According to r²SCAN, orthorhombic DyPtAl (Pnma, no. 62) has a formation energy of -1.26 eV per atom.
At the r²SCAN level, hexagonal La$_{3}$RhSn$_{3}$Ge$_{2}$ (P$\bar{6}$2m, no. 189) shows a formation energy of -0.80 eV per atom.
According to r2SCAN+rVV10, KPbBr3 (Cmcm) has a formation energy of -1.43 eV per atom.
At the r²SCAN level, KPb2NpO6 (C2/m) shows a formation energy of -2.04 eV per atom.
According to r²SCAN, cubic ZrAuGa (F$\bar{4}$3m, no. 216) has a formation energy of -0.65 eV per atom.
According to r²SCAN, CsBeVO4 (Pnma) has a formation energy of -2.69 eV per atom.
At the r²SCAN level, tetragonal ZnIn$_{2}$Sn (P4/mmm, no. 123) shows a formation energy of 0.15 eV per atom.
According to r2SCAN+rVV10, CuGaI3Cl (P1) has a formation energy of -0.61 eV per atom.